Calculated properties

| formula | space group | system | method | ΔE_H* (anion site) [eV] |
|---|---|---|---|---|
| hexagonal O₃TiZn | - | (0001) slab | r²SCAN | 0.93 |
| Fe₁₉O₄₈Si₁₂ | P1̄, #2 | (1 1̄ 0) slab | r²SCAN+U | -1.28 |
| Y2Si2O7 | P21/m | (001) surface | r²SCAN | 1.39 |
| double perovskite Ba₂MnO₆W | - | (1 1 1) slab | r²SCAN+U | -0.16 |
| CaO₄V₂ | P2₁/c, #14 | (0 1 0) slab | r²SCAN+U | -0.68 |
| Cr₈O₂₁ | P1̄, #2 | (0 1 2) slab | r²SCAN+U | -1.06 |
| InNbO₄ | P2/c, #13 | (0 1 0) slab | r²SCAN | 0.46 |
| BiO₄Sc | P2/c, #13 | (1 1 1̄) slab | r²SCAN | -2.53 |
| zircon-type ScVO4 | I41/amd | (100) surface | r²SCAN | 0.13 |
| MgMo₂O₄ | Fd3̄m, #227 | (1 1 0) slab, on: anion | r²SCAN+U | -0.44 |
| double perovskite Ca₂CrO₆Ta | - | (0 0 1) slab | r²SCAN+U | -0.18 |
| pseudobrookite Fe₂O₅Ti | - | (0 1 1) slab | r²SCAN+U | -0.91 |
| Mg₂O₉V₄ | Cc, #9 | (0 1 0) slab | r²SCAN+U | -0.75 |
| O₄SnW | Pnna, #52 | (0 1 0) slab | r²SCAN | 0.06 |
| NiO₆V₂ | C2/m, #12 | (1 0 0) slab, on: anion | r²SCAN+U | -0.82 |
| double perovskite Ba2NiMoO6 | Fm-3m | (111) surface, on: anion, u: Mo 4 | r²SCAN+U with 4 eV on Mo | -0.81 |